Calculated properties

According to PBE, a substitutional indium impurity at the magnesium site (site 1 of 4) in SnCuMg6 (space group Amm2) (x_In = 16.7%) has a density of states N(E) averaged over approximately EF ± 0.4 eV of 0.383 states/eV per atom.

At the r²SCAN level, Ag substituting for Mo (14-fold site) in Ta3WMo2 (space group Amm2) (25% Ag) shows a density of states N(E) averaged over approximately EF ± 0.4 eV of 0.759 states/eV per atom.

At the PBE level, C substituting for N (next to 2 Nb and 4 Ta) in TaNbN2 (space group Pmm2) (6.25% C) (remark: doubtful) shows a density of states N(E) averaged over approximately EF ± 0.4 eV of 0.171 states/eV per atom.

At the PBEsol level, C49 hafnium digermanide shows a density of states N(E) averaged over approximately EF ± 0.4 eV of 0.281 states/eV per atom.

At the PBE level, a substitutional zirconium impurity at the tantalum site in MoWTaP3 (space group P3m1) (1 out of 4) shows a density of states N(E) averaged over approximately EF ± 0.4 eV of 0.403 states/eV per atom.

According to rVV10, a substitutional iron impurity at the nickel site in NiNbSi (space group F-43m) (1 out of 8) (remark: doubtful) has a density of states N(E) averaged over approximately EF ± 0.4 eV of 0.698 states/eV per atom.

According to PBEsol, Ni9Pt2Mn (space group P2/m) has a density of states N(E) averaged over approximately EF ± 0.4 eV of 1.373 states/eV per atom, a spin polarization ratio near the Fermi energy of -33.84 % and a largest on-site spin moment of 3.081 μ_B.

According to PBEsol, TiW2HfSi4 (space group Pm) has a density of states N(E) averaged over approximately EF ± 0.4 eV of 0.562 states/eV per atom.

According to LDA, a substitutional molybdenum impurity at the iron site in Co2FeAl (space group P4/mmm) (x_Mo = 12.5%) has a density of states N(E) averaged over approximately EF ± 0.4 eV of 0.698 states/eV per atom, a spin polarization ratio near the Fermi energy of -17.15 %, a total spin magnetic moment of the cell of 34.91 μ_B and a largest on-site spin moment of 2.662 μ_B.

According to PBEsol, a sheet of CoICl has a density of states N(E) averaged over approximately EF ± 0.4 eV of 0.972 states/eV per atom, a spin polarization ratio near the Fermi energy of -19.92 % and a largest on-site spin moment of 2.255 μ_B.

According to PBE, RuTiSi (space group Pnma) (remark: doubtful: the average over energy may be far from the value at the Fermi level itself, and can even change the other way) has a density of states N(E) averaged over approximately EF ± 0.4 eV of 0.606 states/eV per atom.

At the LDA level, a neutral nitrogen self-interstitial in rock salt hafnium(III) nitride (space group Fm-3m) (simulation box of 32 atoms) shows a density of states N(E) averaged over approximately EF ± 0.4 eV of 0.277 states/eV per atom.